First-principles data

beta-Ga2O3 (space group C2/m), Fe on Ga's site next to In on Ga's site, charge +1, spin 2, on the Ga site with 6 O at a mean 2.00 Å and the Ga site with 6 O at a mean 2.00 Å, about C1 symmetry
functional: r2SCAN on HSE06 geometries
remark: the ground state is unsure
total iron spin population: 3.45 electrons
total gallium spin population: 0.04 electrons
total indium spin population: 0.01 electrons
total oxygen spin population: 0.50 electrons

hexagonal La₂O₃, substitutional iron impurity at the lanthanum site, 0 charge state, S = 5/2, near-C3v symmetry
functional: DD-PBE0 on HSE06 geometries
total iron spin population: 4.17 electrons
total lanthanum spin population: 0.03 electrons
total oxygen spin population: 0.80 electrons

MgO (space group Fm-3m), Fe on Mg's site, charge -1, spin 3/2, about D2h symmetry
functional: r2SCAN on HSE06 geometries
total iron spin population: 2.84 electrons
total magnesium spin population: -0.01 electrons
total oxygen spin population: 0.17 electrons